GGA-PBE predicts that rock-salt lithium chloride (Fm-3m, No. 225) ((110) biaxial strain, ε∥ = +4.5%, ε⊥ = 0) has a conduction-band effective mass of 0.47 m_0.
GGA-PBEsol predicts that monoclinic HfSnPt2S8 (C2/m, No. 12) (in the unit cell of TiSnPt2S8) (remark: doubtful) has a hole eff. mass (directional harmonic avg.) of 0.714 m_0.
r²SCAN gives defect chalcopyrite cadmium thioaluminate (ε_biax = -1.2% in the (110) plane) a lattice parameter c of 10.03 Å, a crystallographic density Dx of 3.128 g/cm3, an average nearest-neighbor distance ⟨dNN⟩ of 2.291 Å, a shortest Al–X distance (X in the first shell) of 2.249 Å, a largest Al–ligand distance in the first coordination shell of 2.258 Å and a relative change in the (110) interplanar spacing of 0.866 %. As measured, unstrained CdAl2S4 (defect chalcopyrite, I-4) has a = 5.564, c = 10.32 Å (298 K). As measured, unstrained CdAl2S4 (thiogallate, I-4) has a density of 3.06 g/cm³.
r²SCAN predicts that RbK2V3O8 (P-3m1) has a largest single-site spin moment (m_max) of 1.730 μB.